With PBEsol, we obtain for AlSb on AlGa3Sb4 at −0.6% strain, cation first an absolute strain in the barrier layer of 1.16 %.
Calculations on InP on +0.5%-strained Ga₃InAs₄ (cation first, with Se–Zn pairs) with PBEsol yield an absolute strain in the barrier layer of 1.40 %.
Calculations on a layer of Al₄AsSb₃ on +0%-strained AlGa₃Sb₄, starting with the cation plane with PBEsol yield an absolute strain in the barrier layer of 1.43 %.
Calculations on AlSb on Ga3InAs2Sb2 at +0% strain, cation first with PBEsol yield an absolute strain in the barrier layer of 2.72 %.
With PBEsol, we obtain for a layer of Al₃GaAs₄ on −1%-strained GaAs, starting with the cation plane an absolute strain in the barrier layer of 1.20 %.
Calculations on a layer of ZnSe on −0.5%-strained Ga₃InAs₄, starting with the cation plane with PBEsol yield an absolute strain in the barrier layer of 1.86 %.
Calculations on a layer of AlSb on −1%-strained GaSb, starting with the cation plane with PBEsol yield an absolute strain in the barrier layer of 1.74 %.
Calculations on a layer of GaInP₂ on −0.8%-strained GaAs, starting with the cation plane with PBEsol yield an absolute strain in the barrier layer of 0.765 %.
With PBEsol, we obtain for a layer of In₄PAs₃ on −1%-strained Al₃GaSb₄, starting with the cation plane an absolute strain in the barrier layer of 0.833 %.
Calculations on AlIn3P2As2 on AlGa3As2Sb2 at −0.5% strain, anion first with PBEsol yield an absolute strain in the barrier layer of 0.269 %.
Calculations on a layer of GaIn₃As₂Sb₂ on +0.8%-strained InAs, starting with the cation plane with PBEsol yield an absolute strain in the barrier layer of 1.02 %.
With PBEsol, we obtain for a layer of MgZnCd₂Se₄ on +0.25%-strained GaInAs₂, starting with the cation plane an absolute strain in the barrier layer of 0.764 %.
With PBEsol, we obtain for a layer of InAs on +1.5%-strained In₂AsSb, starting with the cation plane an absolute strain in the barrier layer of 5.10 %.
With PBEsol, we obtain for a layer of In₂PSb on −0.65%-strained InAs, starting with the cation plane an absolute strain in the barrier layer of 2.44 %.
With PBEsol, we obtain for AlSb on In2PAs at −1% strain, cation first an absolute strain in the barrier layer of 3.82 %.
Calculations on a layer of Ga₃InAs₄ on +0%-strained GaAs, starting with the cation plane with PBEsol yield an absolute strain in the barrier layer of 1.85 %.